Computed values

Calculations on a 2D slab of SnGeSe2 with HSE06@PBE yield an EA of 3.10 eV.
With PBE, we obtain for Hg2Cd2SeTe3(11-20) [R3m] (t_film = 11.6 Å) an EA of 4.56 eV.
Calculations on Zn2CdS2Se(100) [I-4m2] (t_film = 9.9 Å) with PBEsol+D3(BJ) yield an EA of 4.10 eV.
Calculations on rhombohedral Al4C3(11-20) (t_film = 5.0 Å) with r²SCAN+D3(BJ) yield an EA of 4.31 eV.
Calculations on GaTlPAs(11-20) [R3m] (t_film = 8.3 Å) with PBEsol yield an EA of 4.19 eV.
With PBE, we obtain for a 2D slab of PbGeSe2 (remark: doubtful) an EA of 4.21 eV.
Calculations on a 2D slab of SnZrS4 [P2/m] (1 ML) with PBEsol yield an EA of 6.40 eV.
With HSE06, we obtain for Al2In3P2As3(11-20) [R3m] (t_film = 4.1 Å) an EA of 3.38 eV.
Calculations on CuPt-ordered GaInSb2(11-20) (t_film = 8.9 Å) with PBEsol yield an EA of 3.97 eV.
In experiments on Al2O3 (phase not stated), the electron affinity is 1.35 eV. Calculations on α-Al2O3(0001) (t_film = 6.5 Å) with r2SCAN yield an EA of 1.50 eV.
Calculations on GaIn2As3(100) [Imm2] (t_film = 6.3 Å) with PBEsol yield an EA of 4.64 eV.
With LDA, we obtain for a sheet of SnS2 an EA of 5.43 eV.
Calculations on alpha-Li2O(111) (t_film = 13.4 Å) with HSE06@PBE yield an EA of 0.90 eV.
With HSE06@PBE, we obtain for a (0001) film of Si3N4 (about 7 Å thick, with Sb for the outermost N) an EA of 3.41 eV.
Measurements on NbLiO3 (R3c) find an electron affinity of 1.5 eV. Calculations on ilmenite-type NbLiO3(0001) [R-3] (t_film = 9.4 Å) with PBEsol yield an EA of 2.71 eV.
Calculations on BiNaS2(100) [Fdd2] (t_film = 9.9 Å) with PBEsol yield an EA of 3.87 eV.
Calculations on a 2D slab of GeBiSbTe4 [C2/m] (2 monolayers) with rev-vdW-DF2 yield an EA of 4.38 eV.
Measurements on TiO2 (anatase, I41/amd) find an electron affinity of 4.1 eV (conduction band minimum relative to vacuum). Calculations on the (110) surface of anatase TiO2 [I41/amd] (5.3 Å film) with PBEsol yield an EA of 4.36 eV.
Calculations on the (11-20) surface of CdHg2S3 [P3m1] (8.3 Å film) with PBEsol yield an EA of 4.72 eV.
Calculations on a 2D slab of Ge2SSe [Pmc21] (1 ML) with HSE06@PBE yield an EA of 3.08 eV.
Calculations on InAlO3(10-10) [P63/mmc] (t_film = 8.5 Å) with rev-vdW-DF2 yield an EA of 4.54 eV.
With HSE06@PBE, we obtain for a 2D slab of NbSeSBr2 [C2/m] (2 monolayers) an EA of 3.86 eV.
With PBE0@PBE, we obtain for NaCl-type RbBr(110) (t_film = 9.7 Å) an EA of 1.11 eV.
Measurements on SiO2 (phase not stated) find an electron affinity of 0.9 eV. With PBE, we obtain for SiO2(010) [Pna21] (t_film = 7.1 Å) an EA of 4.43 eV.